Calculated properties

Task: estimate the PBEsol on HSE06 geometries result for the Ti–C complex (Ti(Si)–C(i)) in 4H-SiC (4H polytype, charge +1, spin 1/2, on the quasi-cubic site of Si, about Cs symmetry, nucleus: Si with 4 C at 1.78 to 1.86 Å, 2.79 Å from the atom with the most spin) (remark: this charge is never the stable one).
Answer: integrated spin magnetization in the atom's Voronoi volume 0.044 electrons

Q: What does DFT-r2SCAN give for diffusion of interstitial Ga in TaSi2 in P6222, no. 180 (remark: not checked against measurements)?
A: The activation energy for migration in the [001] direction is 0.69 eV, the migration barrier in all three dimensions is 0.72 eV, the highest saddle-point energy along the Ga diffusion path relative to bulk Ga is 5.06 eV, the energy cost of the true interstitial over the most stable form, where it replaces a host atom on its site is 0.15 eV and the activation energy for migration as a true interstitial, with no stop on a host atom's site is 1.61 eV.

Task: estimate the rev-vdW-DF2//r2SCAN+rVV10 result for the ligand transfer F* + TiCl4 → Cl* + TiFCl3, which hands Cl to the added Al atom (originally bonded to 5 F; already with 2 Cl in place of as many F) on α-AlF3(01-12) with one added AlF3 unit (1.92 nm² cell) (remark: not checked against measurements; a state may be metastable).
Answer: overall reaction energy for the lowest-energy surface structure found, separated reactants to separated products 0.19 eV

Q: What does DFT-r2SCAN give for an ordered alloy formed by replacing 1 out of every 16 Cu atoms with Y in Cu in Fm-3m, no. 225 (neutral Cu15Y cell of space group Im-3m, uniaxial tension along [110], other stress components relaxed) (remark: not checked against measurements; earlier instabilities weren't tested)?
A: The theoretical tensile strength, taken at the first true-stress peak is 2.87 GPa, the ε_eng at peak tensile stress is 6.2 % and the change in ideal tensile strength relative to the pure host is -47.2 %.

Task: estimate the r2SCAN ΔSCF result for Lu on Hf's site next to interstitial Cu in monoclinic HfO2 in P21/c (charge +2, atom: Lu with 7 O at 2.14 to 2.31 Å, part of the defect) (remark: such values missed their lab check, which had only other elements).
Answer: Lu 4d binding energy minus that of lutetium substituting for hafnium in charge state -1 0.84 eV, initial-state term of ΔE_B(Lu 4d) (reference: Lu on the Hf site, defect charge -1) 0.86 eV and final-state relaxation contribution to the Lu 4d BE shift (reference: Lu on the Hf sublattice at charge -1) -0.02 eV

Q: What does DFT-HSE06 give for an Os substitutional on In (Os(In)) in bixbyite In2O3 (charge +2, spin 3/2, on the In site with 6 O at a mean 2.18 Å, about S6 symmetry, nucleus: In with 6 O at 2.11 to 2.24 Å, 3.86 Å from the atom with the most spin, mean of 6 alike) (remark: the isotropic part lacks core polarization)?
A: The ¹¹⁵In HFC tensor principal value closest to zero is 8.24 MHz, the ¹¹⁵In A-tensor principal component (middle in magnitude) is 8.29 MHz and the ¹¹⁵In hyperfine A-tensor eigenvalue with the largest absolute value is 10.6 MHz.

Task: estimate the G0W0@ωB97X-D3(BJ)//ωB97X-D3(BJ) result for gaseous AlCl2(hmds) (name: (bis(trimethylsilyl)amido)dichloroaluminium).
Answer: negative of the energy of occupied level 1 relative to vacuum, counted from the highest, degenerate levels grouped 9.5 eV

Q: What does binary-encounter-Bethe (BEB) theory on G0W0 levels//ωB97X-D3(BJ) give for gaseous TeH(CF3) (name: hydrido(trifluoromethyl)tellurium) (remark: this method missed its lab check)?
A: The maximum total electron-impact ionization cross section is 9.96 Å².

Q: What does RPBE on r2SCAN geometries give for substitutional zirconium on an titanium site in a-Ti38B25N37 (mean across local environments, one per site) (remark: not checked against measurements; a learned potential made the glass)?
A: The site-substitution energy against elemental bulk Zr and Ti is 0.32 eV.

Q: What does rev-vdW-DF2 give for the band of the wag of CH2 bonded to C and Ir (one mode per cell) at the reacting site after the step Pt(MeCp)Me3 → C9H15Pt* + H* (Pt(MeCp)Me3 dissociates at a C-H bond of the ring's methyl) on bare (111)-oriented Ir (slab model with a cell area of 1.0 nm²) (remark: not checked against measurements; the product may have lower forms)?
A: The integrated IR absorption intensity per cell, polarised along the surface normal is 1.2 km/mol.

Task: estimate the LDA on r2SCAN+rVV10 geometries result for a metal–ferroelectric–metal stack (P4mm KNbO3 (001) film, NiAl (001) electrodes with Ni termination, short-circuited) (film 16 cation planes thick, bottom/top terminal layers NbO2/KO, CsCl-type NiAl electrodes adopting the film's in-plane lattice parameter, abrupt, single-domain, polarization directed toward the upper interface) (remark: the same calculation in HSE06 missed its lab check; sensitive to the k-mesh; carriers spilled into the film in r2SCAN+rVV10, so barriers and fields reflect a pinned band edge, not the interface).
Answer: electron barrier Φ_e at the interface with negative bound polarization charge -0.14 eV, φ_Bn at the interface where P points from the film into the electrode -0.25 eV, hole injection barrier at the electrode from which the polarization points away 1.67 eV and φ_Bp at the interface where P points from the film into the electrode 1.77 eV

Task: estimate the r2SCAN on HSE06 geometries result for Na on Al's site in wurtzite AlN in P63mc (charge -1, spin 1/2, about Cs symmetry, nucleus: N with 3 Al at 1.88 to 1.91 Å and 1 Na at 2.22 Å, with the most spin) (remark: in a test radical the isotropic part was over 25% off the all-electron value).
Answer: isotropic hyperfine parameter A_iso of ¹⁴N 40.4 MHz and axial part b of the ¹⁴N hyperfine interaction (A∥ = a_iso + 2b) 33.5 MHz

Task: estimate the r2SCAN-D4/SMD//B3LYP-D4 with no outer waters result for the aqueous conversion of [Hf(C5H7NO4)(OH)2(H2O)2] (distorted pentagonal bipyramidal, singlet, ligand bound by 1 amine N and 2 carboxyl O) to [Hf(C5H8NO4)(OH)3(H2O)] (octahedral, singlet, ligand bound by 2 carboxyl O, protonated at amine N) (balanced by liquid water; ligand, in any protonation state: L-glutamate) (remark: not checked against measurements).
Answer: standard Gibbs energy change at 25 °C -0.1 kJ/mol

Task: estimate the HSE06 on r2SCAN geometries result for an O atom (bonded to 2 In, 1 Ga and 1 Zn; to 2 In and 1 Ga without the defect; 2.63 Å from the defect) at interstitial H (charge -1; as a hydroxyl; nearest metals Ga at 2.4 Å, Zn at 2.5 Å, Ga at 2.8 Å, In at 2.8 Å and Zn at 3.0 Å) in amorphous In-Ga-Zn-O (In:Ga:Zn = 1:4:1) (remark: such values missed their lab check; a learned potential made the glass; metals trap two of the electrons, and in HSE06 such forms are almost never as stable as charge +1).
Answer: ¹⁷O quadrupole coupling C_Q (eQV_zz/h) 4.55 MHz

Q: What does ωB97M-V//ωB97X-D3(BJ) give for loss of the Me-amd ligand from gas-phase TiCl3(Me-amd) to give TiCl3 (Me-amd: N,N'-dimethylacetamidinato) (remark: not checked against measurements)?
A: The BDE(0 K) is 3.35 eV.

Task: estimate the r2SCAN+rVV10 result for the band of the antisymmetric deformation of SnH3 bonded to Si (2 modes per cell) at the reacting site after the step SnH4(g) → SnH3* + H* (at an adatom and the nearest rest atom (bare Si and bare Si)) on clean Si(111) 2×2 adatom reconstruction (slab model with a cell area of 1.5 nm²) (remark: not checked against measurements; the product may have lower forms).
Answer: integrated IR absorption intensity per cell, polarised along the surface normal 0.0 km/mol

Q: What does DFT-r2SCAN give for GaP (F-43m) at 6.25% S occupancy of the P site (1.5×10²¹ S atoms per cm³) (periodically repeated neutral dopants, lattice constants fixed at the undoped r2SCAN values, no SOC) (remark: not checked against measurements)?
A: The ε_F − ε_c for rigid undoped-host bands at matched electron concentration is 0.309 eV and the N(E_F) of the undoped host with rigid bands filled to the same electron concentration is 9.7e+21 per eV per cm³.

Task: estimate the DFT-r2SCAN result for the recoil ejection of Zr from the surface of (001)-oriented fluorinated monoclinic ZrO2 with 7.5 bridging F per nm² (outward normal kick, Zr site with 4 Zr-O and 2 Zr-F bonds to the surface, 1.14 Å down from the uppermost atom, 1.07 nm² surface cell at 0 K) (remark: not checked against measurements; the free atom's calculated spin isn't the real one's).
Answer: energy cost of removing a neutral zirconium atom with all atomic positions fixed 24.42 eV

Q: What does rev-vdW-DF2 give for a subsurface O interstitial at the Rh(211) stepped surface (O adlayer at 5.6 at./nm² (4 at./cell), most weakly held atom buried at its energetically preferred site 2.15–4.3 Å down, rest of the layer still on the surface)?
A: The height h of O above the top atoms of the bare surface is -2.95 Å, the shortest O–Rh distance is 1.91 Å, the d(O–O) to the nearest other atom of the adlayer is 4.19 Å and the q_Bader(O) is -0.81 e.

Q: What does HSE06 ΔSCF give for a Zr atom (bonded to 5 O at 2.05 to 2.14 Å; 2.5 Å from the defect's centre; 0.9 Å into the amorphous ZrO2 from the interface) at an O vacancy (charge -1; spin moment 1 μB; 1.9 Å into the amorphous ZrO2 from the interface) in a stack of amorphous Al2O3 with an amorphous ZrO2 overlayer (remark: atoms' shifts narrowly missed their lab check; one small model of the interface; the mean of any spin-split line)?
A: The Zr 3d core-level shift (CLS) referenced to the same atom in the defect-free cell is -2.18 eV.

Q: What does rev-vdW-DF2//r2SCAN+rVV10 give for the reaction S(g) → S(surface) on restructured C54 TiSi2(001) with 0.6 S nm⁻² adsorbed on the initially bare surface (in-plane supercell area: 1.57 nm2) (remark: not checked against measurements; a rebuilt layer, which a real surface needn't reach)?
A: The mean energy of reaction for building up this coverage from zero is -5.33 eV.

Task: estimate the ωB97M-V/C-PCM//B3LYP-D4 result for the aqueous cleavage of the Hf-O bond of Hf(OH)3-OTi(OH)3 (a cluster model of doped or mixed HfO2) by H2O2 (keeping its O-O bond) (3 further explicit waters, etchant at 1 mol/L, a path on which the metal first binds the new group) (remark: this method missed its lab check; the metal has fewer neighbors than in many solids, so may react far more easily than its film; the metal may hold too few waters; ωB97M-V's barriers on metals are below measured ones; forms with a further bridge, which can be much lower, were left out).
Answer: ΔG‡ at 25 °C (maximum rise in G from the reactants or any prior minimum) 68.3 kJ/mol and base-10 logarithm of the per-bond Eyring rate in s⁻¹ at 25 °C and an etchant concentration of 1 mol L⁻¹ 0.8

Task: estimate the rev-vdW-DF2 result for an ordered monolayer of the aminosilane C12H29NSi (O-H* + R-SiMe2(NMe2) → O-SiMe2R* + HNMe2, R = octyl) on hydroxylated rutile SnO2(110), with 4.7 terminal OH and 4.7 bridging OH per nm² (coverage 3.11 molecules nm⁻², 2 per surface cell) (remark: not checked against measurements; sensitive to the slab's thickness).
Answer: energy change per molecule on reaction of the gas with the uncoated surface (negative if energy is released) -0.66 eV and grafting energy per unit area from the vapour onto the ungrafted surface (negative = favourable) -2.0 eV/nm²

Task: estimate the r2SCAN-D4//rev-vdW-DF2 result for solid Mn(C10H27Si3)(C9H21Si2) (C10H27Si3 has SMILES C[Si](C)(C)[C-]([Si](C)(C)C)[Si](C)(C)C, C9H21Si2 has SMILES C[Si](C)(C)C=C[CH-][Si](C)(C)C) (crystalline molecular solid, P-1 symmetry, primitive-cell Z = 2) (remark: the same calculation in rev-vdW-DF2 missed its lab check on differences between like compounds; melting and decomposition are ignored; this method overstates metal-organics' vapor pressures, on average over tenfold).
Answer: log10 vapour pressure (Pa) at 25 °C -2.6, log10 vapour pressure (Pa) at 125 °C 2.6, log10 vapour pressure (Pa) at 175 °C 4.3, log10 vapour pressure (Pa) at 225 °C 5.6 and temperature at which the vapour pressure of the solid reaches 1 Torr 387 K